DFT results

a shorted capacitor of polar (Pca21) Hf0.5Zr0.5O2 (001) between Mo(110) electrodes, 8 cation planes thick, ordered alloy, bcc Mo strained to fit the film, abrupt single-domain model, polarization counted from cubic fluorite, polarized from bottom to top, with one added O atom between cation planes 7 and 8 from the bottom, one per 79 Å², neutral cell | RPBE on r2SCAN+rVV10 geometries (remark: not checked against measurements; the defect may be spread over several sites) | formation energy of the added O (relative to O2 at 0 K, uncorrected) -2.30 eV